Q: What does PET-MAD-S 1.6 (machine-learned potential) give for Ti$_{4}$SiN$_{3}$ [P6$_{3}$/mmc]?
A: The ΔH$_{f}$ is -1.67 eV per atom.

Task: estimate the PBEsol result for Ba$_{8}$Sb$_{3}$AsH$_{4}$ [I4mm].
Answer: ΔH$_{f}$ -0.92 eV per atom

Q: What does r2SCAN give for Ga$_{5}$Sb$_{3}$Se$_{3}$ [Pmm2]?
A: The ΔH$_{f}$ is -0.41 eV per atom.

Task: estimate the SCAN+rVV10 result for ordered Ba$_{1.5}$Ca$_{0.5}$LaNbO$_{6}$ [Pm] (remark: doubtful: it includes the strain energy of another functional's geometry).
Answer: ΔH$_{f}$ -3.40 eV per atom

Task: estimate the r²SCAN-L result for NaTePO5 [P-1] (remark: doubtful: it includes the strain energy of another functional's geometry).
Answer: ΔH$_{f}$ -1.85 eV per atom

Q: What does r²SCAN+D3(BJ) give for Ti$_{6}$Sn$_{2}$O [Fm$\bar{3}$m]?
A: The ΔH$_{f}$ is -0.91 eV per atom.

Task: estimate the PET-OMat-S (machine-learned potential) result for RbKCdSn [Amm2].
Answer: ΔH$_{f}$ -0.22 eV per atom

Task: estimate the HSE06 result for Ti4CrGa3 [I4/mmm] (remark: doubtful: it includes the strain energy of another functional's geometry).
Answer: ΔH$_{f}$ -0.29 eV per atom

Q: What does PBEsol give for ordered MgPt$_{2}$Al$_{0.5}$Ga$_{1.5}$ [Fmm2]?
A: The ΔH$_{f}$ is -0.72 eV per atom.

Q: What does MACE-MPA-0 (machine-learned potential) give for Ba$_{2}$PI [R$\bar{3}$m]?
A: The ΔH$_{f}$ is -1.50 eV per atom.

Task: estimate the PET-OMat-S (machine-learned potential) result for PtNi3Ge4 [Pm].
Answer: ΔH$_{f}$ -0.33 eV per atom

Task: estimate the PBEsol result for Tl2HgGeTe4 [I-42m].
Answer: ΔH$_{f}$ -0.17 eV per atom